Task: estimate the optB88-vdW result for a neutral Mo-on-Zr antisite in ZrMoS4 (space group P-6m2) (24-atom cell).
Answer: D(E) averaged from about 0.4 eV below to about 0.4 eV above EF 0.324 states/eV per atom

Q: What does PBE give for a neutral O interstitial (O_i) in tin iridium oxide SnIrO4 (space group #109) (24-atom simulation cell)?
A: The D(E) averaged from about 0.4 eV below to about 0.4 eV above EF is 0.377 states/eV per atom.

Task: estimate the r²SCAN+D3(BJ) result for 1T-titanium(IV) selenide.
Answer: D(E) averaged from about 0.4 eV below to about 0.4 eV above EF 0.282 states/eV per atom

Q: What does r2SCAN give for intermetallic Ba5Al5Pb (space group #187)?
A: The D(E) averaged from about 0.4 eV below to about 0.4 eV above EF is 0.387 states/eV per atom.

Q: What does PBEsol give for O substituting for N (site 1 of 2) in HfZr2N3 (space group Immm) (16.7% O)?
A: The D(E) averaged from about 0.4 eV below to about 0.4 eV above EF is 0.341 states/eV per atom.

Task: estimate the SCAN result for a Sb dopant on an Ir site (Sb_Ir) (site 2 of 2) in ruthenium iridium oxide RuIr3O8 (space group #65) (1 in every 6 substituted).
Answer: D(E) averaged from about 0.4 eV below to about 0.4 eV above EF 0.410 states/eV per atom

Task: estimate the LDA (VWN) result for the niobium molybdenum germanide NbMoGe4 (space group #26).
Answer: D(E) averaged from about 0.4 eV below to about 0.4 eV above EF 0.373 states/eV per atom

Task: estimate the SCAN result for TiZrCN (space group #99).
Answer: D(E) averaged from about 0.4 eV below to about 0.4 eV above EF 0.239 states/eV per atom

Q: What does LAK give for an In dopant on a Cu site (In_Cu) in Ba2LaCu2TaO8 (space group #123) (1 in every 4 substituted)?
A: The D(E) averaged from about 0.4 eV below to about 0.4 eV above EF is 0.104 states/eV per atom.

Task: estimate the r2SCAN result for a neutral Ni vacancy (V_Ni) (site 2 of 3) in platinum nickel silicide PtNiSi2 (space group #6) (24-atom simulation cell).
Answer: D(E) averaged from about 0.4 eV below to about 0.4 eV above EF 0.290 states/eV per atom

Task: estimate the LDA result for a neutral C interstitial (C_i) in metallic lithium (space group #229) (54-atom simulation cell).
Answer: D(E) averaged from about 0.4 eV below to about 0.4 eV above EF 0.472 states/eV per atom

Q: What does r2SCAN give for a neutral H interstitial (H_i) in intermetallic Au3Cu3Sn2 (space group #38) (32-atom simulation cell)?
A: The D(E) averaged from about 0.4 eV below to about 0.4 eV above EF is 0.256 states/eV per atom.

Task: estimate the PBE result for Fe substituting for Mn in V2Mn (space group P-3m1) (1 in 9).
Answer: D(E) averaged from about 0.4 eV below to about 0.4 eV above EF 0.841 states/eV per atom

Q: What does PBE give for Pd4Si3Ge (space group Pm)?
A: The D(E) averaged from about 0.4 eV below to about 0.4 eV above EF is 0.267 states/eV per atom.

Task: estimate the PBEsol result for a Te dopant on a Sb site (Te_Sb) (site 1 of 2) in In3PSb2 (space group #156) (1 in every 8 substituted).
Answer: D(E) averaged from about 0.4 eV below to about 0.4 eV above EF 0.126 states/eV per atom

Task: estimate the optB88-vdW result for a Sb dopant on a Si site (Sb_Si) (site 3 of 4) in platinum palladium silicide Pt3PdSi4 (space group #6) (1 in every 16 substituted).
Answer: D(E) averaged from about 0.4 eV below to about 0.4 eV above EF 0.276 states/eV per atom